Mg2PbCl6 (P-31m)
functional: TM
electron effective mass: 0.91 m₀

Sn2YNaO6 (P4/mmm), in the unit cell of NaLaSn2O6
functional: r2SCAN+rVV10
electron effective mass: 0.25 m₀

polar orthorhombic ZrO2, sheared by +4.5% between the [010] and [100] axes
functional: r²SCAN
remark: doubtful
electron effective mass: 1.91 m₀

Ta3NaK2O9 (P-3m1)
functional: TASK
electron effective mass: 0.44 m₀